First-principles data

With DFT-r2SCAN, we obtain for intermetallic CrFe5 (C2/m, #12) a density of states at the Fermi level of 0.55 per eV per atom.

With r2SCAN+rVV10, we obtain for K4TlPu3Se8 (potassium thallium plutonium selenide) (R-3m, #166) a density of states at the Fermi level of 0.98 per eV per atom.

Calculations on La2ZrCu (Cmmm) with DFT-r2SCAN yield a density of states at the Fermi level of 0.93 per eV per atom.

With DFT-r2SCAN, we obtain for Ni3RuGe2 (nickel ruthenium germanide) (Pmc2_1, #26) a density of states at the Fermi level of 0.39 per eV per atom.